DFT results

crystal, symmetry, functional, density [g/cm³], energy above competing phases [meV/atom], cohesive energy [eV/atom]
Cd2HgSe2S, Cmc2_1, r2SCAN+rVV10, 6.21, 29, 2.54